Within r²SCAN, an In atom (bonded to 5 O at 2.02 to 2.31 Å) in amorphous In-Ga-O with In:Ga = 3:1 (quenched structure 1, no defects) (remark: such values missed their lab check, which had only other elements; a learned potential made the glass) is found to have a quadrupole coupling C_Q of ¹¹⁵In of 180 MHz and a field-gradient asymmetry η of 0.82. Within transition-state theory on optB88-vdW//r2SCAN+rVV10, the reaction Ru(EtCp)2 → C14H17Ru* + H* (by C-H scission; Ru(EtCp)2 = bis(ethylcyclopentadienyl)ruthenium) on clean (111) facet of Cu (0.88 nm² supercell, gas pressure 10 Pa) (remark: r2SCAN+rVV10 missed its lab check on sticking probabilities; assumes that the H is carried off; crowded by its periodic images; with estimated vibrations) is found to have a log10 of the net rate per site in s⁻¹, ignoring competing reactions (150 °C) of -1.5, a log10 of the net rate per site in s⁻¹, ignoring competing reactions (250 °C) of -0.8, a log10 of the net rate per site in s⁻¹, ignoring competing reactions (350 °C) of -0.7 and a log10 of the net rate per site in s⁻¹, ignoring competing reactions (450 °C) of -0.6. Within HSE06, a C-for-Si substitution (C_Si) in ordered Ge0.25Si0.75 in P-4m2 (ordered alloy, Wyckoff position 1c with 4 Si neighbors at an average distance of 2.36 Å, chemical potentials of the pure elements) (remark: not checked against measurements) is found to have a formation energy with Fermi level in mid gap of 1.71 eV, a most stable charge with Fermi level in mid gap of 0.00 e and a formation energy with Fermi level at valence band top (charge 0) of 1.71 eV. the intermediate in the aqueous oxidation of the Si-Si bond of SiH2(OH)-Si(SiH3)2GeH3 (a cluster model of SiGe) by HO2⁻ (3 further explicit waters, etchant at 1 mol/L, multistep oxidation; at this point: adduct) was studied in ωB97M-V/SMD//B3LYP-D4, where its Si-Si Wiberg bond order (bond to the leaving group) equals 0.83, its intrinsic atomic orbital charge on the central Si equals 0.95 e and its intrinsic atomic orbital charge on the leaving Si equals -0.20 e. Within PBEsol on r2SCAN+rVV10 geometries, a free-standing (100) slab of monoclinic (P21/c) ZrO2 with 6 cation layers (2×1 lateral cell, bare surfaces) (remark: not checked against measurements) is found to have a surface energy (mean of both faces) of 1.60 J/m2, an energy relative to the bulk monoclinic (P21/c) phase of 460.0 meV per cation and a magnitude of the difference between its faces' vacuum levels of 0.00 eV. Within B2GP-PLYP-D3(BJ)//ωB97X-D3(BJ), the ionizing electron–TiCl2(NH2)2 collision producing TiCl2(NH2) + NH2⁺ + 2e in the gas phase (remark: not checked against measurements) is found to have a thermochemical threshold energy at 0 K of 14.62 eV. Within ωB97M-V/SMD//B3LYP-D4, Si–Si backbond rupture by HF in an aqueous medium at a Si(100) site modeled as SiH(OH)-Si on an edge of a Si10 cage with H termination (extra explicit waters: 3, etchant: 1 M, mechanism: associative) (remark: this method missed its lab check) is found to have an electronic energy of the reactant complex relative to the separated reactants of -38.0 kJ/mol, an electronic energy of the first transition state relative to the separated reactants (Si-F forms and 2 H transfers) of -6.0 kJ/mol, an electronic energy of the first intermediate relative to the separated reactants (adduct) of -10.0 kJ/mol, an electronic energy of the second transition state relative to the separated reactants (Si-Si breaks) of 8.8 kJ/mol, an electronic energy of the second intermediate relative to the separated reactants (with the bond broken and a new group on the center) of 1.8 kJ/mol and an electronic energy of the third transition state relative to the separated reactants (2 H transfers) of 21.2 kJ/mol. *CH3Cl → *CH3 + *Cl on theta-CuAl2(001) (Al-terminated) was studied in optB88-vdW//rev-vdW-DF2 (remark: not checked against measurements), where its reaction energy (each species adsorbed separately) equals -2.09 eV. Within r2SCAN+rVV10, a free-standing rutile (P42/mnm) TiO2(100) slab with 6 cation layers (2 by 2 cell, each surface having taken up 3 HCl for every 54 Å²) (remark: not checked against measurements; sensitive to the arrangement of H) is found to have a change from the bulk in the spacing between cation layers 1 and 2 (counted from the face with the higher vacuum level) of 0.6 %, a change from the bulk in the spacing between cation layers 2 and 3 (counted from the face with the higher vacuum level) of 0.7 %, a change from the bulk in the spacing between cation layers 3 and 4 (counted from the face with the higher vacuum level) of 0.2 %, a change from the bulk in the spacing between cation layers 4 and 5 (counted from the face with the higher vacuum level) of 0.8 % and a change from the bulk in the spacing between cation layers 5 and 6 (counted from the face with the higher vacuum level) of 0.5 %. Within ωB97M-V//ωB97X-D3(BJ), the gas-phase dissociation CO → C + O (remark: not checked against measurements) is found to have a bond dissociation energy at 0 K of 11.13 eV. Within B3LYP-D4/C-PCM with 12 explicit outer waters, the uncharged aqueous species [AlF3(H2O)3] (octahedral, spin multiplicity 1) is found to have a mean bond length from Al to F of 1.796 Å, a mean bond length from Al to water of 1.958 Å, a number of hydrogen bonds donated to the outer waters of 6 and a number of hydrogen bonds accepted from the outer waters of 5. phosphorus-doped Si3Ge (space group P-4m2) at a dopant concentration of 1.5×10²¹ cm⁻³ (4.17% of the silicon sites) (ordered alloy, periodic array of neutral dopants, site beside 4 Si, at the undoped r2SCAN lattice, site symmetry -42m, no spin-orbit coupling) was studied in HSE06 on r2SCAN geometries (remark: this method missed its lab check; another form is close in energy, and other methods may prefer it), where its optical effective mass (undoped host with as many electrons in rigid bands) equals 0.446 m_e and its unscreened plasma energy (undoped host with as many electrons in rigid bands) equals 2.16 eV. a near-interface H interstitial at Al2O3 on GaN(0001) (a-Al2O3 on Ga-face GaN(0001), interface 1, 5.1 Å into the a-Al2O3, 1 O neighbours for q = +1, 1 Al for q = -1) was studied in r²SCAN (remark: one site in one model; shallow levels aren't counted; includes a wider rearrangement of the stack), where its stable charge across the gap of GaN equals 1 e. Within rev-vdW-DF2, AlH(CH3)* on Al/Co-terminated CoAl(110) (remark: this method missed its lab check) is found to have a formation energy (against Al(s) and CH4(g)) of -1.55 eV. Within r2SCAN+rVV10 on rescaled rev-vdW-DF2 geometries, tungsten substituting for a single silicon atom 3.1 Å beneath the nickel-terminated (100) surface of delta-Ni2Si (lattice parameters b < a < c) (remark: the same calculation in rev-vdW-DF2 missed its lab check on pure metals; the clean slab may be magnetic) is found to have a substitution energy (W taken from solid W, Si returned to solid Si) of 3.01 eV. Within r²SCAN, interstitial O in amorphous In-Ga-Zn oxide (In:Ga:Zn = 2:1:3) (at a site where it rests at charge 0 as a peroxide ion, with O bonded to Ga at 1.91 Å, In at 2.38 Å, and O bonded to Zn at 2.01 Å, Zn at 2.02 Å, Zn at 2.15 Å) (remark: a learned potential made the glass; not checked against measurements, and a related check on crystals missed; a single hole may be bound too weakly; one site in one model; includes a lasting rearrangement of the glass) is found to have a transition level below conduction band (0/-1) of 0.54 eV, a transition level below conduction band (-1/-2) of 0.73 eV, a transition level above valence band (0/-1) of 0.46 eV and a transition level above valence band (-1/-2) of 0.28 eV.